[WC] MnFeCoNi₉ (P4mm) (remark: doubtful: it includes the strain energy of another functional's geometry): enthalpy of formation = -0.06 eV/atom
[BEEF-vdW] TiPt₂Al₅ (I4/mmm): enthalpy of formation = -0.67 eV/atom
[MS0] LaAu₄Sn (F4̄3m) (remark: doubtful: it includes the strain energy of another functional's geometry): enthalpy of formation = -0.53 eV/atom
[GGA-PBEsol] PbCdSn₂S₄ (I4/mmm): enthalpy of formation = -0.48 eV/atom